Computed values

compound	symmetry	theory	remark	result
BaSrZr2As4O16	C2/m	DFT (PBEsol)	doubtful	mean electron mass 0.89 electron masses
MnFePtNi	Pmmm	PET-OMat-S (machine-learned potential)	-	volume 11.9 Å³ per atom